Calculated properties

1. Pb4Cd2Te3Se3 (C2): PBEsol (remark: doubtful: the cell and its end members may not have kept one structure) ΔH_mix relative to Pb2CdSe3 (Immm) and Pb2CdTe3 (Immm) 13.11 meV/atom